Calculated properties

Task: estimate the r2SCAN meta-GGA result for orthorhombic NaCuO2 (#36).
Answer: density 4.183 g/cm³, mean distance to the nearest neighbour 1.949 Å, lattice constant a 2.740 Å, lattice constant b 11.65 Å, lattice constant c 5.899 Å and shortest distance from Cu to another atom 1.833 Å

Task: estimate the DFT (PBE) result for hexagonal KYMn2O6 (#187).
Answer: density 4.639 g/cm³, mean distance to the nearest neighbour 2.058 Å, lattice constant a 5.338 Å, lattice constant c 4.843 Å and mean distance from the K site to its 12 nearest neighbours 2.794 Å